Calculated properties

GaP0.107As0.893 in P63mc, random alloy | r2SCAN | volume: 22.5 Å³/atom
orthorhombic magnesium vanadium oxide MgVO3 in Cmcm, (010) slab, terminated by O over MgV, from the bulk band edges | HSE06 | ionization energy: 7.38 eV
hexagonal tungsten nitride W5N6 in P63/mcm, neutral tungsten-site vacancy (V_W), under W-rich growth conditions, lattice site 4d (1/3, 2/3, 0) | r2SCAN | defect formation energy: 0.74 eV
L12 Ni3Si, dilute Ba solute | r2SCAN (remark: it replaces Si; with a chemical potential of -1.75 eV for the replaced atom) | heat of solution from its element: 4.64 eV
rhombohedral Cr2O12S3 in R-3, (10-14) slab, terminated by O over CrO2, from the bulk band edges | HSE06 | electron affinity: 3.72 eV
monoclinic magnesium indium fluoride MgIn2F4 in C2/c, (110) slab, terminated by In over F, from the bulk band edges | r2SCAN | electron affinity: 2.70 eV
cubic intermetallic SrPt4Ag in F-43m, (100) slab, terminated by half a layer of Ag over 2 Pt | r2SCAN | tensile surface stress averaged over directions: 1.0 N/m
2H-WS2 in P63/mmc, Mo on W's site next to O on S's site | HSE06 | net spin moment (charge 0): 0 μB
Si0.933Nb0.067C in F-43m, random alloy | r2SCAN | volume: 10.6 Å³/atom
monoclinic titanium vanadium carbide Ti2V2C3 in C2/m, (100) slab, terminated by half a layer of C over Ti | r2SCAN | surface energy: 3.28 J/m2
zircon-type O4SiZr, interstitial sulfur diffusion, q = +2 | r2SCAN | migration barrier (along [0 0 1]): 1.51 eV | upper bound on the migration barrier (in all three dimensions): 2.01 eV
La4PTe2S in P2/m, (001) surface, ending in half a plane of Te over 2 La | r2SCAN+rVV10 | tensile surface stress averaged over directions: 0.7 N/m